Computed values

CaLaAl3S7 (space group P21) by HSE06 => calculated energy band gap 3.80 eV
triclinic Cs2SnTe3 (space group P-1) by HSE06 => calculated energy band gap 1.86 eV
HfV4O6 (space group Pnma) by r²SCAN+U => calculated energy band gap 2.50 eV
orthorhombic Ga2O3 (space group Pnma) by PBEsol => calculated energy band gap 2.25 eV [experiment: Ga2O3 (β, C2/m): band gap = 4.8 eV (298 K)]
cubic ZrCuGa (space group F-43m) by HSE06 => calculated energy band gap 0.00 eV
orthorhombic Al2Ge2O7 (space group Fdd2) by HSE06 => calculated energy band gap 5.43 eV
orthorhombic Sr2PtO3 (space group Ama2) by HSE06 => calculated energy band gap 2.60 eV
hexagonal InAlS3 (space group P61) by HSE06 => calculated energy band gap 2.86 eV
monoclinic ThFe2Co2Si2P10 (space group C2/m) by r²SCAN+rVV10 => calculated energy band gap 0.15 eV
orthorhombic Sr2PN3 (space group Cmce) by HSE06 => calculated energy band gap 3.42 eV
cubic ScF3 (space group Pm-3m) by HSE06 => calculated energy band gap 8.78 eV
triclinic Cs11Sb3O13 (space group P-1) by HSE06 => calculated energy band gap 2.29 eV